DFT results

Compound; Space group; Functional; Result
C8H12IN3; P-1; r²SCAN+rVV10; "I 5p orbital occupancy per atom 5.8; I 5p-band center vs. VBM (occupied states) -0.20 eV"
V₂RuB₂; Cmmm; r2SCAN; "imaginary part of the interband dielectric function at 3 eV 26; imaginary part of the interband dielectric function at 5 eV 12"